DFT results

otherwise H-terminated Si(111), reaction SiH3CH3(g) → SiH2CH3* + H* (dissociative adsorption) at two neighbouring top atoms (bare Si and bare Si), A = 1.15 nm² per surface cell | rev-vdW-DF2//r2SCAN+rVV10 (remark: not checked against measurements) | adsorption energy of the reactant before it reacts (negative values mean binding): -0.51 eV | product energy referenced to the separated reactants: -2.54 eV
silanol-terminated SiO2(101) in the α-cristobalite structure, αOH = 4.9 OH/nm² (single silanols only), reaction O-Hf(NEtMe)2(OH)* + H2O → O-Hf(NEtMe)(OH)2* + HNEtMe (co-reactant's ligand exchange; following O-H* + Hf(NEtMe)4 → O-Hf(NEtMe)3* + HNEtMe and then O-Hf(NEtMe)3* + H2O → O-Hf(NEtMe)2(OH)* + HNEtMe; the grafted Hf is bonded to one O and one OH of the surface), A = 1.63 nm² per surface cell | r2SCAN+rVV10 (remark: not checked against measurements) | adsorption energy of the reactant before it reacts (negative values mean binding): -0.84 eV | ΔE_rxn from the separated reactants to the separated products: -0.34 eV | energy of reaction from isolated reactants to isolated products, at the best site identified: -0.60 eV | reaction energy ΔE, separated reactants → adsorbed products (before desorption): -1.18 eV | energy required to desorb the gaseous product: 0.84 eV